* Ag3Cu4 in R-3m: EAM (force field) elastic tensor component C44 34.16 GPa, VRH Poisson's ratio 0.352, speed of sound (longitudinal, polycrystalline) 4.566 km/s, polycrystalline transverse sound velocity 2.181 km/s, Debye temperature (elastic) 301.2 K